| Compound | Symmetry | Case | Functional | Remark | Result |
|---|---|---|---|---|---|
| uncovered (0001) face of cobalt | - | surface Co atom (bonded to 9 Co, and to Cl of the adsorbate; level with the adsorbate-free surface's top heavy atom; one of 8 alike) beside reacted WCl6 (split into Cl4W (on Co) and 2 × Cl (on Co)), adsorbed at an areal density of 1.19/nm² | r2SCAN on r2SCAN+rVV10 geometries | other products may be lower | net Bader charge of the cobalt atom in the ground state 0.14 e; Bader charge on Co in the core-hole state, including the charge of the hole 0.01 e; ground-state local spin moment of Co 1.92 μ_B; spin moment on the cobalt atom in the core-hole final state 0.55 μ_B; difference between the highest and lowest initial-state Co 2p3/2 shifts of like atoms 0.07 eV |
| Al3Ru2 | I4/mmm | vacancy-assisted cobalt migration, Ru-site substitutional–vacancy pair, vacancy also on the Ru site | DFT (r2SCAN) | - | cobalt Bader net charge in the minimum-energy state -2.15 e; magnetic moment of Co in the lowest-energy state 0 μ_B; relaxation volume in the lowest-energy state -5.0 Å^3; closest Co-Al contact in the lowest-energy structure 2.45 Å; closest Co-Ru contact in the lowest-energy structure 2.96 Å |
| uncovered (111) face of aluminum | - | Co atom (in C5H5Co; bonded to 5 C, and to 4 Al of the surface) of the adsorbed product of the step CoCp2 → Co(C5H5)* + C5H5*, adsorbed at an areal density of 0.91/nm² | r2SCAN on r2SCAN+rVV10 geometries | the product may have lower forms | net Bader charge of the cobalt atom in the ground state -1.57 e; Bader charge on Co in the core-hole state, including the charge of the hole -1.19 e; Bader electron gain ΔN of the adsorbate in response to core ionization (overestimates the transferred charge) 0.60 |
| bare CoSi2(111), ending in a Si-Co-Si trilayer | - | surface Co atom (bonded to 7 Si, and to Hf of the adsorbate; 0.6 Å below the adsorbate-free surface's top heavy atom; one of 3 alike) beside reacted HfI4 (split into HfI3 (on Co and Si) and I (on Co and Si)), coverage 0.91 per nm² | r2SCAN on r2SCAN+rVV10 geometries | other products may be lower | net Bader charge of the cobalt atom in the ground state -1.06 e; Bader charge on Co in the core-hole state, including the charge of the hole -0.78 e; difference between the highest and lowest initial-state Co 2p3/2 shifts of like atoms 0.12 eV |
| bare (0001)-oriented β-Si3N4 surface | - | Co atom (bonded to 4 C and Co, and to N and Si of the surface) of intact adsorbed dicobalt hexacarbonyl tert-butylacetylene, adsorbed at an areal density of 0.67/nm² | r2SCAN on r2SCAN+rVV10 geometries | the surface is metastable, as it has a lower form; partly dissociated, with a bond stretched by over 18%; at best metastable, as a reacted form is lower; a bond of the surface opens | net Bader charge of the cobalt atom in the ground state 0.39 e; Bader charge on Co in the core-hole state, including the charge of the hole 0.26 e; Bader electron gain ΔN of the adsorbate in response to core ionization (overestimates the transferred charge) 0.46 |